Computed values

bare α-Al2O3(0001), surface Al atom (bonded to 3 O, and to Cl of the adsorbate; 0.5 Å above the adsorbate-free surface's top heavy atom) beside reacted SnCl4 (split into Cl3Sn (on Al and O) and Cl (on Al)), coverage 0.73 per nm² by PBEsol ΔSCF on r2SCAN+rVV10 geometries (remark: its lab check passed, but had no case like this; its calibration, in a metal, may not carry over; other products may be lower) => core-level Al 2p3/2 binding energy (from the vacuum level of the adsorbate-free surface, calibrated to one measured line) 77.78 eV
interstitial H in a non-crystalline In-Ga-Zn mixed oxide (In:Ga:Zn = 5:1:6 by moles of metal), charge +1, hydroxyl O bonded to In at 2.15 and 2.20 Å and Zn at 2.27 Å, next O at 2.14 Å from H by r2SCAN meta-GGA (remark: a learned potential made the glass; this method's wavenumbers just missed their lab check) => harmonic O-H stretch wavenumber 3607 cm-1, O-H bond length 0.973 Å, Bader charge of H 0.59 e
gaseous ZrOF, name: fluorooxozirconium by binary-encounter-Bethe (BEB) theory on Hartree-Fock orbitals with an ωB97M-V threshold (remark: not checked against measurements; Hartree-Fock's electronic state may differ from DFT's) => total electron-impact ionization cross section at 50 eV 6.21 Å², total electron-impact ionization cross section at 70 eV 6.68 Å², total electron-impact ionization cross section at 100 eV 6.69 Å², total electron-impact ionization cross section at 200 eV 5.64 Å², total electron-impact ionization cross section at 500 eV 3.51 Å², total electron-impact ionization cross section at 1000 eV 2.19 Å²
interstitial O in amorphous Ga-Zn oxide (Ga:Zn = 2:1), at a site where it rests at charge 0 as a peroxide ion, with O bonded to Zn at 1.94 Å, Ga at 2.20 Å, and O bonded to Ga at 1.90 Å, Zn at 2.00 Å by DD-PBE0 (remark: a learned potential made the glass; not checked against measurements, and a related check on crystals missed; a single hole may be bound too weakly; one site in one model) => transition level below conduction band (0/-1) 1.38 eV, transition level below conduction band (-1/-2) 2.25 eV, transition level above valence band (0/-1) 3.24 eV, transition level above valence band (-1/-2) 2.37 eV
4H-SiC (space group P6₃mc) in which Bi replaces 2.78% of the C atoms (1.3×10²¹ cm⁻³), neutral dopant in a periodic supercell, hexagonal site with 4 Si neighbors, undoped r2SCAN lattice parameters, 3m site symmetry, without SOC by TASK on r2SCAN geometries (remark: not checked against measurements; another form is close in energy, and other methods may prefer it) => Fermi level above the conduction band edge (undoped host with as many electrons in jellium) 0.433 eV
Cu + Br system (two neutral atoms in free space), lowest state identified, spin-unrestricted SCF by scalar-relativistic r2SCAN => net number of unpaired spins (1.2 Å apart) 0.00, net number of unpaired spins (1.3 Å apart) 0.00, net number of unpaired spins (1.4 Å apart) 0.00, net number of unpaired spins (1.5 Å apart) 0.00, net number of unpaired spins (1.6 Å apart) 0.00, net number of unpaired spins (1.8 Å apart) 0.00
amorphous phase of In-Ga-Zn-O with 2:1:1 cation stoichiometry, O atom (bonded to 3 In and 1 Ga at 1.85 to 2.58 Å), quenched structure 7, no defects by r2SCAN meta-GGA (remark: such values missed their lab check; a learned potential made the glass; the sign means little, as η is near 1) => quadrupole coupling C_Q of ¹⁷O 2.13 MHz, field-gradient asymmetry η 0.97
rock-salt TiN(001) / Al-terminated θ-CuAl2(110) junction, stack order bottom → top, 12:5 coincidence-lattice match, strained by at most 2.2%, twist angle 16° between consecutive crystals' close-packed rows by r2SCAN + Landauer transport (remark: this method missed its lab check on sharp joins of pure metals; an idealized interface; may not be converged; a lower structure may exist) => specific resistance 2.01 fΩ m², mean electron reflection probability (incident from the lower TiN) 70.5 %, mean electron reflection probability (incident from the upper CuAl2) 63.0 %, Landauer conductance per area 0.3327 ×10¹⁵ S/m²
Rh in place of one Si atom in the top plane of the Si-terminated C54-TiSi2(111) surface, axes a < b < c by rev-vdW-DF2 (remark: this method missed its lab check on pure metals; the clean surface is partly reconstructed) => substitution energy (Rh taken from solid Rh, Si returned to solid Si) 0.41 eV, segregation energy (from the like site 4.4 Å deep, negative if this site is favored) -0.11 eV
amorphous InGaZnO4, In atom (bonded to 5 O; 2.95 Å from the defect) at an O vacancy holding two H (charge 0; as one H on metal and a hydroxyl; the missing O was bonded to 3 In; nearest metals In at 2.0 Å, In at 2.1 Å, In at 2.3 Å, Zn at 3.0 Å and Zn at 3.2 Å) by HSE06 on r2SCAN geometries (remark: such values missed their lab check, which had only other elements; a learned potential made the glass; it may ionize in a larger cell; includes a lasting rearrangement of the glass) => quadrupole coupling C_Q of ¹¹⁵In -276 MHz
amorphous Hf2Si2O5N2 network, reaction Si-N + HF → Si-F + H-N of one molecule with one Si-N bond, one representative scissile bond of 1.7 Å making angles of 122° and 123° at N, first shells: 2 O and 2 N around the attacked Si, 3 Si around the leaving N by r2SCAN on r2SCAN+rVV10 geometries (remark: the same calculation in r2SCAN+rVV10 missed its lab check on reaction energies; a learned potential made the glass; the search is unsure in glasses with a metal; the attacked bond doesn't fully break) => reaction energy (from the free gas and the empty glass, negative if favourable) -0.12 eV
Mo [Im-3m], in shear on (112) along [-1-11], other stresses relaxed by r2SCAN meta-GGA => volume change (at 1.4% shear strain) 0.0 %, volume change (at 3.5% shear strain) 0.1 %, volume change (at 7% shear strain) 0.2 %, volume change (at 10.5% shear strain) 0.4 %, volume change (at 14% shear strain) 0.8 %, volume change (at 17.5% shear strain) 1.1 %
Co + Zn system (two neutral atoms in free space), pair potential normalized to the Coulomb repulsion of the bare nuclei, lowest electronic state obtained by scalar-relativistic r2SCAN (remark: not checked against measurements; r2SCAN's free Co atom has a configuration that isn't the lowest in CCSD(T)) => screening function (1.5 Å apart) 0.00107, screening function (1.6 Å apart) 0.000671, screening function (1.8 Å apart) 0.000189, screening function (2 Å apart) -4.38e-05, screening function (2.2 Å apart) -0.000142
dissociative electron attachment to gas-phase TaCl5(PH3) yielding TaCl4(PH3)⁻ + Cl by ωB97M-V//ωB97X-D3(BJ) (remark: not checked against measurements) => thermochemical threshold energy at 0 K 1.52 eV
loss of one H atom from adsorbed CH3 to the Pt(111) surface, leaving CH2* and H* by RPBE//rev-vdW-DF2 => activation barrier from the adsorbed reactant 0.88 eV
decomposition of chemisorbed or physisorbed CCHCHCHC to surface-bound CCHCHCC and H on Al/Rh-terminated RhAl(110) by RPBE//rev-vdW-DF2 => activation barrier from the adsorbed reactant 1.94 eV
gaseous Al(CH2CHCH2)I2, p = 10 Pa, p(N2) = 100 Pa by unimolecular rate theory on PBE0-D3(BJ) (remark: the same calculation in ωB97M-V missed its lab check on main-group rates) => log10 of the total one-step unimolecular decomposition rate in s⁻¹ (100 °C) -12.9, log10 of the total one-step unimolecular decomposition rate in s⁻¹ (200 °C) -7.4, log10 of the total one-step unimolecular decomposition rate in s⁻¹ (300 °C) -3.6, log10 of the total one-step unimolecular decomposition rate in s⁻¹ (400 °C) -0.7, temperature at which the total one-step unimolecular decomposition rate reaches 0.01 s⁻¹ 355 °C
O vacancy near the amorphous SiO2/amorphous InGaZnO4 interface (model 2), depth in a-SiO2 = 0.4 Å, relative to interface 1 by TASK (remark: one site in one model; a metastable level in HSE06; includes a wider rearrangement of the stack; the same calculation in HSE06 missed its lab check) => transition level above valence band of amorphous InGaZnO4 (+2/+1) 1.00 eV, transition level above valence band of amorphous InGaZnO4 (+1/0) 0.63 eV
NH adsorbed on the Hf/N termination of HfN(100) by optB88-vdW//rev-vdW-DF2 (remark: the same calculation in rev-vdW-DF2 missed its lab check; the program warned about an electronic state) => formation energy (against NH3(g) and H2(g)) -0.34 eV
cubic TiN (titanium nitride) [Fm-3m], Ru substituting for Ti at the cation-centred (111) coherent twin boundary by RPBE on r2SCAN geometries (remark: not checked against measurements) => segregation energy (on the site nearest the fault plane, negative if bound) -0.293 eV
amorphous In-Zn mixed oxide with a molar In-to-Zn ratio of 1:5, O atom (neighbours Zn at 1.92 Å (which has 4 O), Zn at 1.99 Å (4 O), Zn at 2.01 Å (4 O), In at 2.21 Å (5 O); 2.47 Å from the defect) at interstitial H (charge 0; as H on metal; nearest metals Zn at 1.7 Å, Zn at 1.8 Å, Zn at 2.9 Å, Zn at 3.2 Å and Zn at 3.2 Å) by HSE06 on r2SCAN geometries (remark: a learned potential made the glass; this form is never the stable one in HSE06) => net s spin on the atom (in its PAW sphere) 0.004 electrons, net p spin on the atom (in its PAW sphere) 0.087 electrons
clean Cu(111) surface, intact adsorbed aniline, coverage 1.14 × 10¹⁴ cm⁻² by r2SCAN on r2SCAN+rVV10 geometries => work function with the adsorbate 3.57 eV
one Ag atom on free-standing monolayer 1H-WS2 with two S vacancies, one in each face and as close as they can be, where it lands, in a periodic sheet of 79 atoms by r2SCAN+rVV10 => highest filled level relative to the vacuum (on the atom's side) -4.70 eV, lowest empty level relative to the vacuum (on the atom's side) -4.26 eV
Zn + Xe system (two neutral atoms in free space), lowest state found, referenced to the free atoms by scalar-relativistic Hartree-Fock (remark: not checked against measurements) => interaction energy (2.2 Å apart) 3.532 eV, interaction energy (2.4 Å apart) 2.226 eV, interaction energy (2.6 Å apart) 1.438 eV, interaction energy (2.8 Å apart) 0.940 eV, interaction energy (3 Å apart) 0.614 eV, interaction energy (3.25 Å apart) 0.359 eV
HfO2/SiO2 on Si(110), mean line of the regular Si atoms inside the amorphous SiO2 on the channel's upper face in a stack by r2SCAN ΔSCF on HSE06 geometries (remark: one small model of the interface; includes this model's interface dipole) => core-level Si 2p binding energy (from the valence band maximum of Si, calibrated to one measured line) 102.73 eV
[Ru(NH2OH)(OH)(H2O)4]⁺ in aqueous solution, octahedral, singlet, ligand bound by 1 amine N, protonated at O on N; ligand, in any protonation state: hydroxylamine by B3LYP-D4/C-PCM with no outer waters => O-H bond length of the most positive H 0.971 Å, zero-point energy 411.4 kJ/mol, coordination number of Ru 6
alpha-tellurium dioxide [P41212], Cl(O) by HSE06 hybrid DFT (remark: this method missed its lab check) => highest stable charge 1 e, lowest stable charge -1 e
amorphous phase of In-Ga-Zn-O with 2:2:1 cation stoichiometry, Ga atom (bonded to 5 O; 3.98 Å from the defect) at interstitial H (charge +1; as a hydroxyl; nearest metals Zn at 2.5 Å, Zn at 2.6 Å, Ga at 2.7 Å, In at 2.7 Å and In at 2.9 Å) by r2SCAN meta-GGA (remark: such values missed their lab check; a learned potential made the glass) => quadrupole coupling C_Q of ⁷¹Ga -16.9 MHz, field-gradient asymmetry η 0.71
reaction Rh(Cp)* → Rh* + (Cp)* on Si-terminated MnP-type RhSi(011) (axes b < a < c) by optB88-vdW//rev-vdW-DF2 (remark: this method puts whole depositions too far uphill) => reaction energy (each species adsorbed separately) 1.15 eV
4H-silicon carbide [P63mc], Pt(i), μ_tot(q = 0) = 0 μB, μ_tot(q = -1) = 1 μB by r2SCAN meta-GGA => mass-weighted displacement ΔQ between the charge states (0/-1) 2.81 amu^½ Å, largest displacement of an atom between the charge states (0/-1) 0.31 Å
amorphous SiO2 surface with 4.1 OH groups per nm², band of the antisymmetric Si-C stretch of CH3 bonded to Si (mixed with the rock of CH3 bonded to Si; skeletal bend at Si bonded to two C, N and O; one mode per cell) at the reacting site before the step O-H* + O-SiMe2(NMe2)* → (O)2SiMe2* + HNMe2 (earlier: SiMe2(NMe2)2 binds at O-H and loses NMe2 as HNMe2), 1.5 nm² surface cell by r2SCAN+rVV10 (remark: such values missed their lab check in r2SCAN+rVV10; one small patch, and a learned potential made the glass) => harmonic wavenumber 807 cm-1
vacuum-separated HfO2 (011) slab containing 8 cation layers and constructed from the monoclinic structure (space group P21/c), with 1 adsorbed NH3 per face in a 37 Å² surface unit cell by PBEsol on r2SCAN+rVV10 geometries (remark: not checked against measurements) => surface energy (mean of both faces, relative to the crystal and free NH3 at 0 K) 0.9 J/m2, energy relative to the bulk monoclinic (P21/c) phase and free NH3 at 0 K 260.5 meV per cation, energy change from the bare film (per NH3 taken up, negative if favorable) -1.718 eV